Calculated properties

- surface reaction RhCl(PF3)2_ads → Rh(PF3)2_ads + Cl_ads on Rh(211) with 5.6 × 10¹⁴ cm⁻² of preadsorbed Al, lateral cell area: 1.78 nm²: harmonic transition-state theory on rev-vdW-DF2 (remark: this method missed its lab check on clean surfaces' barriers; may be too fast, as any rise to the separated fragments isn't counted) log10 of the reactive sticking coefficient at 300 °C 0.0